Calculated properties

* C (space group Fd-3m), Si on C's site next to a vacancy of C, net spin 2 μB at charge 0 and 1 μB at charge -1: HSE06 hybrid DFT (remark: such energies were too low in their lab check) vertical photoluminescence energy for electron capture at charge 0 3.73 eV, vertical optical transition energy for electron ionization at q = -1 3.95 eV, vertical optical emission energy, defect to valence band, charge -1 before capture 1.34 eV, vertical absorption energy for exciting a valence band electron to the defect at charge 0 1.57 eV